Calculated properties

- ReNiPt$_{4}$Ga$_{2}$ (R$\bar{3}$m, #166): GGA-PBEsol DOS near E$_{F}$ (about ±0.2 eV) 0.928 states/eV per atom, near-E$_{F}$ spin polarization 1.98 %